Relaxed structures from a DFT study of Sb on S's site in Zn4SeS3 (P-43m)

They can include metastable forms and reference structures, such as a clean host or a free molecule. Learned potentials proposed many of the starting structures, and made any amorphous part.

A periodic cell (S35SbSe12Zn48, charge +2, atomic moments summing to 0.6 μB), relaxed in r2SCAN:
96
Lattice="5.4591 10.9182 5.4591 5.4591 5.4591 -10.9182 -5.4591 10.9182 -5.4591" pbc="T T T"
Zn 4.016 12.303 -12.291
Zn 1.369 14.967 -12.325
Zn 2.082 20.483 -12.262
Se 5.445 10.897 -10.869
S 2.7 13.662 -10.922
Se -0.022 16.421 -10.946
Se 5.458 5.549 -10.834
S 2.93 19.012 -10.815
Zn 3.743 9.683 -9.632
Zn 1.278 12.403 -9.571
Zn -1.454 14.996 -9.534
Zn 4.083 14.954 -9.548
Zn 1.414 17.763 -9.504
Zn 4.184 20.442 -9.472
S -2.728 10.945 -8.185
S 2.533 11 -8.21
S 5.473 13.624 -8.195
S -0.039 13.719 -8.2
S 2.761 16.356 -8.223
S 0.004 19.098 -8.222
S 5.505 19.07 -8.176
S 2.733 21.793 -8.221
S 8.188 21.821 -8.177
S 5.446 24.557 -8.193
Sb 5.362 8.525 -7.86
Zn 4.016 12.295 -6.967
Zn 1.28 9.521 -6.873
Zn -1.384 12.336 -6.896
Zn 1.458 14.963 -6.884
Zn 6.853 14.98 -6.881
Zn 4.059 17.766 -6.882
Zn 9.512 17.801 -6.863
Zn 1.384 20.417 -6.864
Zn 6.826 20.447 -6.872
Zn 4.03 23.238 -6.868
Zn 3.724 6.714 -6.683
Se 5.373 10.489 -5.902
S -2.739 8.197 -5.454
S 2.767 13.593 -5.49
S -2.682 13.709 -5.477
S 8.224 13.656 -5.494
Se 0.083 16.389 -5.499
Se 5.446 16.357 -5.486
S 2.739 19.106 -5.492
S 8.119 19.087 -5.48
Se 5.416 21.841 -5.484
S 2.533 8.171 -5.398
Se -0.05 10.925 -5.447
Zn -3.739 12.178 -4.187
Zn 4.016 9.414 -4.094
Zn 1.418 12.282 -4.091
Zn -1.264 14.978 -4.107
Zn 4.047 14.973 -4.096
Zn 1.436 17.794 -4.063
Zn 6.789 17.768 -4.067
Zn 4.027 20.442 -4.076
Zn 1.278 6.774 -4.01
Zn -1.381 9.462 -4.05
Zn 7.049 12.427 -3.97
Zn 9.532 14.986 -4.031
S 2.769 10.881 -2.786
S 5.431 13.568 -2.81
S 8.098 16.33 -2.751
S -2.524 16.483 -2.806
S 2.7 5.456 -2.717
S -0.025 8.155 -2.685
S -2.669 10.885 -2.67
S 0.054 13.629 -2.743
S 2.734 16.358 -2.75
S 5.405 19.098 -2.749
S 0.075 19.171 -2.729
Zn 1.362 4.052 -1.408
Zn 4.085 6.83 -1.413
Zn 1.447 9.477 -1.434
Zn -1.26 12.258 -1.395
Zn 4.06 12.263 -1.403
Zn 6.778 14.909 -1.416
Zn 1.434 14.963 -1.406
Zn -1.261 17.846 -1.397
Zn 4.024 17.771 -1.408
Zn 1.42 20.498 -1.364
S 2.763 8.162 -0.011
Se 0.089 10.858 0.009
Se 5.471 10.906 -0.005
S 2.742 13.611 -0.021
S 8.163 13.65 -0.021
Se 5.403 16.334 -0.031
Se 0.051 16.382 0
Zn 1.42 6.873 1.395
Zn 4.072 9.509 1.391
Zn 1.444 12.296 1.406
Zn 6.852 12.318 1.4
Zn 4.028 14.953 1.393
Zn 1.424 17.779 1.417
S 2.764 10.9 2.746
S 5.447 13.643 2.727

A periodic cell (S17SbSe6Zn24, charge +2, atomic moments summing to 0.6 μB), relaxed in r2SCAN with forces of up to 0.11 eV/Å left:
48
Lattice="-5.4591 -5.4591 5.4591 -5.4591 5.4591 5.4591 -5.4591 0 -10.9182" pbc="T T T"
Zn -6.884 -1.412 -9.484
Zn -7.256 1.318 -6.775
Se -5.403 0.173 -5.663
S -8.048 -2.705 -5.529
Se -10.964 -5.4 -5.383
S -8.319 2.753 -5.395
Se -10.938 -0.192 -5.262
Zn -9.208 -4.17 -4.214
Zn -6.765 -1.342 -4.13
Zn -9.558 1.376 -3.982
S -8.059 0.056 -2.789
Sb -10.865 -2.732 -2.739
S -2.733 -0.015 -2.746
S -10.911 2.748 -2.73
Zn -9.462 4.063 -1.464
Zn -4.036 -1.412 -1.408
Zn -12.246 1.372 -1.449
Zn -6.794 1.451 -1.394
Zn -9.174 -1.263 -1.288
Se -10.862 -0.048 -0.054
S -8.063 -2.756 0.023
Se -5.473 -0.031 -0.026
S -8.178 2.739 -0.032
Zn -9.457 -4.042 1.383
Zn -12.252 -1.464 1.352
Zn -6.82 -1.379 1.44
Zn -9.468 1.404 1.38
Zn -4.166 1.372 1.41
Zn -6.866 4.037 1.409
S -10.879 -2.753 2.682
S -2.872 -0.075 2.722
S -13.52 -0.045 2.698
S -8.184 -0.013 2.738
S -10.876 2.755 2.659
S -5.498 -2.749 2.762
S -5.508 2.685 2.795
Zn -9.568 -1.382 4.009
Zn -12.228 1.406 4.022
Zn -6.897 -4.073 4.051
Zn -4.109 -1.493 4.098
Zn -6.904 1.345 4.123
Zn -4.179 4.064 4.101
S -8.327 -2.798 5.41
Se -10.914 -0.019 5.468
S -8.19 2.715 5.49
Zn -7.331 -1.312 6.77
Zn -9.578 1.436 6.855
S -8.317 0.045 8.277

A periodic cell (S17SbSe6Zn24, charge +2, atomic moments summing to 0.6 μB), relaxed in r2SCAN with forces of up to 0.12 eV/Å left:
48
Lattice="-5.4591 -5.4591 5.4591 -5.4591 5.4591 5.4591 -5.4591 0 -10.9182" pbc="T T T"
Se -5.518 0.06 -10.821
Zn -7.402 1.295 -6.757
Se -5.404 0.239 -5.734
S -8.085 -2.711 -5.5
S -8.367 2.757 -5.363
Se -10.956 -0.157 -5.299
Zn -9.209 -4.212 -4.182
Zn -6.78 -1.344 -4.137
Zn -9.596 1.359 -3.962
S -8.067 0.047 -2.791
S -2.743 -0.031 -2.745
S -10.936 2.743 -2.71
Sb -10.878 -2.919 -2.551
Zn -9.459 4.052 -1.47
Zn -4.052 -1.42 -1.401
Zn -12.267 1.371 -1.425
Zn -6.803 1.45 -1.386
Zn -9.158 -1.27 -1.269
Se -10.866 -0.066 -0.06
S -8.046 -2.763 0.034
Se -5.485 -0.034 -0.024
S -8.193 2.739 -0.025
Zn -12.243 -1.491 1.346
Zn -9.448 -4.049 1.381
Zn -1.44 -1.421 1.435
Zn -9.471 1.379 1.378
Zn -4.187 1.373 1.412
Zn -6.864 4.036 1.408
Zn -6.812 -1.383 1.456
S -10.876 2.757 2.638
S -10.875 -2.77 2.685
S -13.487 -0.072 2.71
S -2.917 -0.108 2.716
S -8.187 -0.02 2.748
S -5.511 -2.777 2.772
S -5.515 2.689 2.799
Zn -9.567 -1.397 4.021
Zn -12.211 1.405 4.025
Zn -6.917 -4.087 4.062
Zn -4.144 -1.511 4.112
Zn -6.903 1.344 4.129
Zn -4.197 4.078 4.109
S -8.314 -2.8 5.44
Se -10.911 -0.025 5.471
S -8.204 2.71 5.491
Zn -7.284 -1.297 6.757
Zn -9.577 1.418 6.866
S -8.298 0.026 8.282

A periodic cell (S17SbSe6Zn24, charge +5), relaxed in r2SCAN:
48
Lattice="-5.4591 -5.4591 5.4591 -5.4591 5.4591 5.4591 -5.4591 0 -10.9182" pbc="T T T"
Zn -7.295 1.039 -6.617
Se -5.407 0.08 -5.609
S -8.274 2.777 -5.564
S -8.116 -2.758 -5.489
Se -10.919 -0.286 -5.022
Zn -9.18 -4.438 -4.411
Zn -6.633 -1.471 -4.237
Zn -9.616 1.639 -4.119
S -8.149 -0.048 -2.908
S -10.969 2.807 -2.754
Sb -10.116 -1.514 -2.696
S -2.809 -0.007 -2.741
Zn -4.103 -1.421 -1.452
Zn -12.318 1.437 -1.525
Zn -9.496 4.104 -1.532
Zn -6.578 1.786 -1.255
Zn -8.096 -0.518 -0.587
Se -10.779 -0.19 -0.433
S -8.145 -2.754 -0.072
S -8.228 2.768 -0.06
Se -5.6 -0.054 -0.039
Se -0.154 0.046 0.092
Zn -12.265 -1.464 1.222
Zn -9.488 -4.073 1.349
Zn -1.53 -1.397 1.435
Zn -9.414 1.442 1.398
Zn -6.93 4.107 1.409
Zn -4.239 1.388 1.472
Zn -6.835 -1.553 1.55
S -10.883 -2.699 2.565
S -13.506 -0.071 2.632
S -10.886 2.665 2.641
S -8.215 -0.051 2.711
S -2.964 -0.083 2.735
S -5.521 -2.809 2.846
S -5.591 2.716 2.762
Zn -9.641 -1.376 4.004
Zn -12.263 1.38 3.996
Zn -7.143 1.568 3.952
Zn -6.981 -4.103 4.069
Zn -4.147 -1.525 4.132
Zn -4.297 4.102 4.08
S -8.43 -2.84 5.401
Se -10.971 -0.017 5.456
S -8.305 2.733 5.505
Zn -7.636 -1.124 6.534
Zn -9.656 1.415 6.87
S -8.361 0.039 8.28

A periodic cell (S17SbSe6Zn24, charge +4, atomic moments summing to 0.5 μB), relaxed in r2SCAN:
48
Lattice="-5.4591 -5.4591 5.4591 -5.4591 5.4591 5.4591 -5.4591 0 -10.9182" pbc="T T T"
Zn -7.206 1.156 -6.586
S -8.154 -2.696 -5.467
Se -5.424 0.042 -5.524
S -8.354 2.698 -5.353
Zn -9.171 -4.387 -4.39
Zn -6.737 -1.406 -4.096
Zn -9.625 1.331 -3.946
S -8.075 0.038 -2.81
S -2.717 -0.031 -2.8
S -10.943 2.742 -2.736
S -13.478 -0.291 -2.607
Sb -11.53 -1.771 -2.115
Zn -4.025 -1.386 -1.458
Zn -6.757 1.429 -1.422
Zn -12.285 1.518 -1.399
Zn -9.536 4.048 -1.427
Zn -8.784 -1.024 -1.012
Se -10.947 -0.2 -0.107
S -8.168 2.721 -0.09
S -8.064 -2.821 0.042
Se -5.451 -0.047 -0.044
Se -0.056 0.03 0.008
Zn -6.868 4.058 1.343
Zn -9.501 -4.084 1.394
Zn -6.768 -1.413 1.428
Zn -1.422 -1.395 1.414
Zn -4.123 1.375 1.372
Zn -12.409 -1.528 1.502
Zn -9.275 1.563 1.516
S -10.896 -2.756 2.657
S -5.428 -2.768 2.747
S -13.617 -0.014 2.749
S -8.156 -0.034 2.69
S -2.778 -0.004 2.696
S -10.877 2.689 2.677
S -5.493 2.713 2.658
Zn -9.555 -1.415 3.928
Zn -6.873 -4.108 3.964
Zn -4.059 -1.437 4.015
Zn -12.225 1.362 4.023
Zn -6.837 1.405 3.994
Zn -4.26 3.943 4.124
S -8.29 -2.832 5.319
Se -10.863 -0.06 5.424
Se -5.433 -0.007 5.415
S -8.131 2.747 5.403
Zn -7.376 -1.023 6.177
Zn -9.751 1.683 6.541

A periodic cell (S17SbSe6Zn24, charge +5), relaxed in HSE06 with forces of up to 0.13 eV/Å left:
48
Lattice="-5.4591 -5.4591 5.4591 -5.4591 5.4591 5.4591 -5.4591 0 -10.9182" pbc="T T T"
Zn -7.338 1.06 -6.603
S -8.236 -2.749 -5.558
Se -5.478 0.062 -5.558
S -8.312 2.758 -5.505
Se -10.937 -0.1 -5.423
Zn -9.287 -4.39 -4.432
Zn -6.811 -1.494 -4.298
Zn -9.727 1.525 -4.173
Zn -4.213 1.274 -3.931
S -2.758 -0.004 -2.76
S -5.542 2.712 -2.766
S -8.249 -0.098 -2.725
S -10.998 2.717 -2.731
Sb -9.93 -1.643 -1.687
Zn -12.412 1.385 -1.525
Zn -9.605 4.024 -1.463
Zn -6.749 -1.394 -1.375
Zn -3.893 -1.427 -1.389
Zn -6.86 1.565 -1.285
S -8.291 -2.692 -0.12
Se -10.985 -0.009 -0.022
Se -5.444 0.022 0.013
Se -0.162 0 0.001
S -8.29 2.778 -0.014
Zn -9.393 1.321 1.333
Zn -12.4 -1.503 1.376
Zn -1.472 -1.441 1.405
Zn -6.914 4.05 1.386
Zn -4.045 1.533 1.537
Zn -6.842 -1.262 1.587
S -5.575 -2.782 2.689
S -13.709 -0.078 2.666
S -2.874 -0.082 2.677
S -10.958 2.7 2.674
S -5.594 2.692 2.732
S -8.283 -0.009 2.798
Zn -12.329 1.191 3.949
Zn -6.943 -4.048 4.039
Zn -4.202 -1.489 3.985
Zn -9.658 -1.42 4.049
Zn -4.271 4.061 4.026
Zn -6.891 1.358 4.11
S -8.326 -2.776 5.404
Se -10.994 -0.016 5.463
S -8.221 2.67 5.487
Zn -7.332 -1.11 6.531
Zn -9.62 1.408 6.834
S -8.343 -0.018 8.213

A periodic cell (S17SbSe6Zn24, charge +4, net moment 1 μB), relaxed in HSE06:
48
Lattice="-5.4591 -5.4591 5.4591 -5.4591 5.4591 5.4591 -5.4591 0 -10.9182" pbc="T T T"
Zn -7.295 1.021 -6.606
S -8.17 -2.774 -5.528
Se -5.466 0.018 -5.51
S -8.26 2.743 -5.506
Zn -9.201 -4.439 -4.403
Zn -6.787 -1.518 -4.171
Zn -9.681 1.503 -4.153
S -8.455 -0.252 -2.896
S -2.803 -0.017 -2.722
S -10.976 2.733 -2.748
Sb -10.372 -1.715 -2.293
Zn -4.098 -1.466 -1.468
Zn -12.343 1.376 -1.504
Zn -9.573 4.069 -1.496
Zn -6.544 1.837 -1.151
Zn -8.015 -0.604 -0.652
Se -10.84 -0.181 -0.233
S -8.121 -2.784 0.034
Se -5.59 -0.084 -0.045
Se -0.097 -0.042 0.028
S -8.269 2.76 -0.034
Zn -12.319 -1.477 1.343
Zn -9.523 -4.093 1.398
Zn -9.423 1.417 1.443
Zn -4.163 1.426 1.437
Zn -6.925 4.099 1.42
Zn -6.813 -1.567 1.618
S -10.871 -2.693 2.639
S -13.58 -0.063 2.704
S -2.868 -0.079 2.652
S -8.191 -0.05 2.703
S -10.936 2.644 2.654
S -5.57 2.711 2.706
S -5.451 -2.876 2.803
Zn -4.125 -1.488 4.032
Zn -12.281 1.36 4.049
Zn -6.933 1.409 4.048
Zn -4.21 4.04 4.01
Zn -6.933 -4.118 4.077
Zn -9.532 -1.38 4.05
S -8.283 -2.797 5.444
Se -10.957 -0.058 5.448
Se -5.49 -0.03 5.404
S -8.274 2.701 5.434
Zn -7.193 -1.179 6.605
Zn -9.579 1.364 6.809
Zn -6.947 3.987 6.835
S -8.289 -0.019 8.207

A periodic cell (S17SbSe6Zn24, charge +3), relaxed in HSE06:
48
Lattice="-5.4591 -5.4591 5.4591 -5.4591 5.4591 5.4591 -5.4591 0 -10.9182" pbc="T T T"
Zn -6.916 -1.365 -9.418
Zn -7.219 1.295 -6.762
Zn -9.534 -1.55 -6.698
Se -5.365 0.181 -5.697
S -7.962 -2.749 -5.482
S -8.416 2.703 -5.45
Se -11.016 -5.282 -5.241
Se -10.887 -0.521 -4.815
Zn -9.143 -4.194 -4.196
Zn -6.615 -1.308 -4.222
Zn -9.536 1.36 -3.924
S -7.876 0.124 -2.863
Sb -10.915 -2.254 -2.72
S -2.729 -0.01 -2.737
S -10.92 2.745 -2.738
Zn -12.299 1.363 -1.543
Zn -9.468 4.094 -1.513
Zn -4.052 -1.38 -1.4
Zn -6.69 1.524 -1.431
Zn -8.703 -1.259 -1.327
Se -10.943 -0.5 -0.633
S -8.158 2.756 -0.097
S -7.954 -2.826 0.049
Se -5.481 -0.009 -0.028
Zn -12.304 -1.552 1.226
Zn -9.454 -4.066 1.36
Zn -6.777 -1.376 1.444
Zn -6.872 4.081 1.38
Zn -4.198 1.354 1.463
Zn -9.29 1.556 1.456
S -10.847 -2.689 2.588
S -13.447 -0.084 2.648
S -10.847 2.732 2.633
S -8.193 -0.015 2.718
S -2.93 -0.077 2.803
S -5.531 2.736 2.803
S -5.53 -2.684 2.856
Zn -9.602 -1.382 3.998
Zn -12.178 1.355 3.982
Zn -7.111 1.58 3.959
Zn -6.924 -4.061 4.082
Zn -4.303 4.144 4.208
S -8.419 -2.824 5.399
Se -10.895 -0.01 5.471
S -8.224 2.757 5.54
Zn -7.677 -1.225 6.742
Zn -9.69 1.523 6.88
S -8.498 0.124 8.312

A periodic cell (S17SbSe6Zn24, charge +2, net moment 1 μB), relaxed in HSE06:
48
Lattice="-5.4591 -5.4591 5.4591 -5.4591 5.4591 5.4591 -5.4591 0 -10.9182" pbc="T T T"
Zn -6.916 -1.384 -9.45
Zn -9.581 -1.46 -6.779
Zn -7.242 1.276 -6.672
Se -5.407 0.113 -5.578
S -8.077 -2.713 -5.472
Se -10.995 -0.081 -5.358
S -8.427 2.728 -5.377
Se -10.985 -5.319 -5.273
Zn -6.71 -1.355 -4.155
Zn -9.249 -4.109 -4.114
Zn -9.651 1.358 -3.965
S -7.996 0.112 -2.851
S -2.734 -0.001 -2.721
S -10.965 2.741 -2.683
Sb -11.052 -2.425 -2.429
Zn -12.372 1.363 -1.495
Zn -9.509 4.086 -1.463
Zn -4.048 -1.381 -1.382
Zn -6.746 1.48 -1.419
Zn -8.803 -1.298 -1.325
Se -10.996 -0.498 -0.522
S -8.176 2.753 -0.067
Se -5.468 0.011 -0.007
S -7.981 -2.813 0.08
Zn -12.343 -1.53 1.323
Zn -9.478 -4.056 1.398
Zn -6.867 4.079 1.408
Zn -6.781 -1.363 1.465
Zn -4.155 1.418 1.456
Zn -9.271 1.585 1.54
S -10.869 -2.695 2.655
S -13.522 -0.047 2.696
S -8.181 -0.001 2.738
S -10.884 2.726 2.679
S -5.509 -2.726 2.809
S -2.875 -0.047 2.766
S -5.529 2.747 2.791
Zn -9.556 -1.381 4.03
Zn -12.207 1.343 4.032
Zn -6.911 -4.056 4.097
Zn -6.875 1.399 4.132
Zn -4.24 4.133 4.153
S -8.322 -2.765 5.44
Se -10.896 -0.023 5.478
S -8.204 2.753 5.491
Zn -7.302 -1.223 6.745
Zn -9.627 1.504 6.844
S -8.425 0.08 8.237

A periodic cell (S17SbSe6Zn24, charge +1, net moment 2 μB), relaxed in HSE06:
48
Lattice="-5.4591 -5.4591 5.4591 -5.4591 5.4591 5.4591 -5.4591 0 -10.9182" pbc="T T T"
Zn -7.163 1.269 -6.735
S -8.081 -2.701 -5.518
Se -5.437 0.055 -5.534
Se -10.938 -5.403 -5.392
Se -10.943 -0.052 -5.409
S -8.29 2.755 -5.414
Zn -9.209 -4.186 -4.191
Zn -6.78 -1.38 -4.085
Zn -9.566 1.387 -4.022
S -8.09 0.06 -2.786
Sb -10.922 -2.736 -2.738
S -2.727 -0.017 -2.733
S -10.916 2.752 -2.734
Zn -12.269 1.386 -1.451
Zn -4.055 -1.4 -1.401
Zn -6.811 1.444 -1.393
Zn -9.497 4.059 -1.421
Zn -9.186 -1.262 -1.272
Se -10.892 -0.051 -0.061
S -8.088 -2.768 0.047
Se -5.47 -0.011 -0.014
S -8.184 2.732 -0.014
Zn -9.489 -4.073 1.394
Zn -12.265 -1.463 1.363
Zn -6.828 -1.371 1.44
Zn -1.418 -1.402 1.413
Zn -9.505 1.394 1.373
Zn -4.121 1.39 1.4
Zn -6.861 4.058 1.393
S -10.882 -2.746 2.698
S -13.536 -0.068 2.734
S -2.836 -0.066 2.715
S -8.187 0.017 2.726
S -10.89 2.725 2.703
S -5.484 2.724 2.746
S -5.493 -2.743 2.752
Zn -9.548 -1.372 4.012
Zn -6.885 -4.07 4.058
Zn -4.109 -1.46 4.088
Zn -12.253 1.389 4.05
Zn -6.869 1.394 4.079
Zn -4.136 4.079 4.077
S -8.288 -2.767 5.404
Se -10.904 -0.011 5.467
S -8.191 2.733 5.463
Zn -7.189 -1.266 6.728
Zn -9.565 1.446 6.844
S -8.287 0.059 8.233

A periodic cell (S17SbSe6Zn24, net moment 1 μB), relaxed in HSE06:
48
Lattice="-5.4591 -5.4591 5.4591 -5.4591 5.4591 5.4591 -5.4591 0 -10.9182" pbc="T T T"
Zn -6.854 -1.384 -9.513
Zn -9.529 -1.425 -6.839
Zn -7.063 1.355 -6.715
S -8.079 -2.714 -5.546
Se -5.455 0.011 -5.476
S -8.293 2.752 -5.385
Zn -9.347 -4.115 -4.232
Zn -6.836 -1.398 -4.053
Zn -9.556 1.365 -4.007
S -5.459 2.717 -2.764
Sb -10.879 -2.726 -2.737
S -5.455 -2.719 -2.714
S -8.15 0.01 -2.718
S -2.731 -0.029 -2.738
S -10.914 2.744 -2.737
Zn -12.262 1.365 -1.451
Zn -6.85 -4.065 -1.402
Zn -4.057 -1.397 -1.386
Zn -6.84 1.423 -1.402
Zn -9.511 4.077 -1.424
Zn -9.341 -1.36 -1.224
Se -10.892 0.022 0.026
Se -5.47 -0.005 -0.004
S -8.187 2.746 -0.017
S -8.085 -2.76 0.1
Zn -9.506 -4.076 1.399
Zn -12.296 -1.416 1.374
Zn -9.515 1.44 1.405
Zn -4.075 1.385 1.385
Zn -6.852 4.059 1.383
Zn -6.816 -1.374 1.461
S -13.602 -0.02 2.712
S -8.186 0.031 2.729
S -2.775 -0.023 2.727
S -5.465 2.714 2.708
S -5.454 -2.741 2.757
Zn -6.862 -4.087 4.046
Zn -9.561 -1.373 3.993
Zn -4.082 4.046 4.027
Zn -6.854 1.416 4.068
S -8.29 -2.773 5.346
Se -10.912 -0.002 5.45
Se -5.459 5.436 5.429
Se -5.475 -0.016 5.468
S -8.184 2.737 5.469
Zn -7.077 -1.375 6.695
Zn -9.539 1.421 6.851
S -8.223 0.017 8.176

A periodic cell (S17SbSe6Zn24, charge -1), relaxed in HSE06:
48
Lattice="-5.4591 -5.4591 5.4591 -5.4591 5.4591 5.4591 -5.4591 0 -10.9182" pbc="T T T"
Zn -6.852 -1.387 -9.522
Zn -9.549 -1.44 -6.818
Zn -6.937 1.295 -6.788
S -8.14 -2.752 -5.503
Se -5.468 -0.079 -5.4
S -8.237 2.709 -5.428
Zn -9.437 -4.163 -4.138
Zn -6.89 -1.438 -4.018
Zn -9.54 1.385 -4.037
Sb -10.918 -2.735 -2.735
S -5.474 -2.727 -2.677
S -2.729 -0.016 -2.735
S -8.135 0.059 -2.713
S -10.916 2.739 -2.737
Zn -6.897 -4.072 -1.396
Zn -4.065 -1.386 -1.388
Zn -12.29 1.387 -1.432
Zn -6.822 1.441 -1.401
Zn -9.523 4.069 -1.406
Zn -9.435 -1.322 -1.318
Se -5.458 0.01 0.003
Se -10.904 0.058 0.046
S -8.18 2.74 0.002
S -8.132 -2.724 0.066
Zn -9.512 -4.083 1.371
Zn -12.286 -1.442 1.351
Zn -6.839 -1.376 1.438
Zn -4.021 1.385 1.386
Zn -9.533 1.452 1.424
Zn -6.849 4.074 1.381
S -10.886 -2.736 2.698
S -13.587 -0.08 2.718
S -2.789 -0.078 2.731
S -8.189 0.04 2.724
S -5.441 2.728 2.669
S -5.487 -2.737 2.753
Zn -9.535 -1.376 4.016
Zn -6.845 1.451 4.027
Zn -6.863 -4.085 4.078
S -8.241 -2.727 5.384
Se -10.92 0.011 5.445
Se -5.471 0.061 5.404
Se -5.445 5.383 5.393
S -8.194 2.738 5.451
Zn -6.942 -1.32 6.767
Zn -9.553 1.438 6.852
S -8.236 0.061 8.164
Zn -9.486 -1.436 9.468

A periodic cell (S17SbSe6Zn24, net moment 1 μB), relaxed in HSE06 with forces of up to 0.13 eV/Å left:
48
Lattice="-5.4591 -5.4591 5.4591 -5.4591 5.4591 5.4591 -5.4591 0 -10.9182" pbc="T T T"
Zn -6.851 -1.395 -9.517
Zn -9.535 -1.446 -6.826
Zn -7.089 1.318 -6.766
S -8.1 -2.727 -5.52
Se -5.439 0.035 -5.506
Se -10.927 -0.036 -5.413
S -8.268 2.742 -5.413
Zn -9.371 -4.164 -4.21
Zn -6.837 -1.383 -4.074
Zn -9.531 1.373 -4.01
Sb -10.836 -2.734 -2.736
S -5.46 -2.693 -2.718
S -8.119 0.035 -2.724
S -2.733 -0.026 -2.743
S -10.91 2.732 -2.745
Zn -6.85 -4.056 -1.414
Zn -4.049 -1.399 -1.386
Zn -12.261 1.378 -1.431
Zn -6.828 1.441 -1.401
Zn -9.501 4.069 -1.435
Zn -9.362 -1.309 -1.257
Se -10.885 0.047 0.046
Se -5.477 -0.015 -0.013
S -8.185 2.75 -0.011
S -8.099 -2.74 0.063
Zn -9.489 -4.061 1.387
Zn -12.278 -1.424 1.365
Zn -6.831 -1.381 1.449
Zn -4.085 1.377 1.378
Zn -9.51 1.457 1.423
Zn -6.847 4.054 1.392
S -10.898 -2.739 2.693
S -2.804 -0.052 2.713
S -13.582 -0.043 2.712
S -8.184 0.029 2.73
S -5.464 2.699 2.716
S -5.469 -2.736 2.759
Zn -6.867 -4.088 4.049
Zn -9.549 -1.374 4.001
Zn -4.081 4.035 4.024
Zn -6.85 1.394 4.079
S -8.275 -2.769 5.374
Se -10.915 -0.003 5.45
Se -5.469 5.411 5.41
S -8.178 2.726 5.469
Zn -7.106 -1.351 6.748
Zn -9.553 1.431 6.85
S -8.24 0.045 8.194

A periodic cell (S17SbSe6Zn24, charge +3, net moment 2 μB), relaxed in HSE06:
48
Lattice="-5.4591 -5.4591 5.4591 -5.4591 5.4591 5.4591 -5.4591 0 -10.9182" pbc="T T T"
Zn -9.487 -1.539 -6.88
Zn -7.207 1.083 -6.553
S -8.03 -2.723 -5.499
Se -5.37 0.041 -5.528
S -8.258 2.744 -5.452
Se -10.831 -0.338 -5.108
Zn -9.14 -4.355 -4.354
Zn -6.686 -1.397 -4.07
Zn -12.313 4.046 -4.015
Zn -9.458 1.436 -3.945
Sb -10.666 -2.192 -3.26
S -8.028 0.035 -2.767
S -5.444 2.695 -2.778
S -2.725 -0.026 -2.723
S -10.887 2.742 -2.739
Zn -12.211 1.379 -1.462
Zn -4.044 -1.397 -1.384
Zn -6.773 1.455 -1.355
Zn -9.463 4.032 -1.423
Zn -9.102 -1.121 -1.119
S -8.105 -2.782 0.025
Se -10.904 -0.04 -0.025
Se -5.469 -0.041 -0.001
S -8.176 2.715 -0.006
Se -0.062 0.038 0.053
Zn -9.472 -4.066 1.42
Zn -12.269 -1.467 1.384
Zn -6.837 -1.396 1.423
Zn -9.506 1.398 1.379
Zn -4.158 1.353 1.424
Zn -6.878 4.054 1.393
S -13.553 -0.049 2.732
S -8.207 -0.035 2.732
S -2.809 -0.046 2.734
S -10.853 2.713 2.731
S -5.516 -2.719 2.781
S -5.496 2.693 2.769
Zn -7.106 1.559 3.913
Zn -6.894 -4.076 4.038
Zn -9.62 -1.395 3.99
Zn -12.244 1.398 4.039
Zn -4.187 4.048 4.1
S -8.35 -2.818 5.389
Se -10.917 -0.02 5.476
S -8.197 2.72 5.53
Zn -7.644 -1.058 6.527
Zn -9.639 1.464 6.871
S -8.34 0.086 8.296

A periodic cell (S17SbSe6Zn24, charge +2, net moment 3 μB), relaxed in HSE06:
48
Lattice="-5.4591 -5.4591 5.4591 -5.4591 5.4591 5.4591 -5.4591 0 -10.9182" pbc="T T T"
Zn -7.167 1.126 -6.6
S -8.129 -2.696 -5.493
Se -10.892 0.002 -5.463
Se -5.41 -0.001 -5.472
S -8.242 2.759 -5.434
Zn -9.205 -4.335 -4.332
Zn -6.794 -1.418 -4.042
Zn -9.556 1.415 -4.016
S -8.125 0.04 -2.78
Sb -10.916 -2.713 -2.737
S -2.728 -0.014 -2.733
S -10.916 2.757 -2.731
Zn -12.28 1.413 -1.451
Zn -6.798 -4.057 -1.409
Zn -4.048 -1.394 -1.396
Zn -6.81 1.435 -1.383
Zn -9.49 4.029 -1.411
Zn -9.185 -1.13 -1.14
S -8.124 -2.76 0.027
Se -10.939 0.002 -0.008
Se -5.46 -0.008 -0.008
Se -0.051 -0.002 0.005
S -8.181 2.719 -0.009
Zn -9.486 -4.059 1.421
Zn -12.267 -1.459 1.403
Zn -6.829 -1.37 1.434
Zn -9.491 1.41 1.403
Zn -4.119 1.401 1.401
Zn -6.87 4.065 1.387
S -10.888 -2.748 2.716
S -5.487 -2.745 2.734
S -13.582 -0.043 2.742
S -8.187 0.004 2.727
S -2.79 -0.044 2.706
S -10.883 2.723 2.726
S -5.491 2.725 2.724
Zn -6.889 -4.058 4.03
Zn -4.107 -1.459 4.046
Zn -9.549 -1.372 4.017
Zn -6.882 1.413 4.049
Zn -4.122 4.04 4.037
S -8.252 -2.761 5.424
Se -10.913 -0.007 5.459
S -8.195 2.721 5.457
Zn -7.191 -1.128 6.587
Zn -9.564 1.438 6.834
Zn -6.884 4.025 6.863
S -8.252 0.037 8.227
